Compound & Space group & Method & Volume [Å³ per atom] \\
\hline
GeSn$_{11}$ & P31m & GFN1-xTB (tight binding) & 33.2 \\
Ba2AsVN4 & P4mm & MACE-MPA-0 (machine-learned potential) & 16.3 \\
CeGa & R$\bar{3}$m & r²SCAN & 21.5 \\
Cd4HgZnSe6 & P3m1 & SG4 & 27.4 \\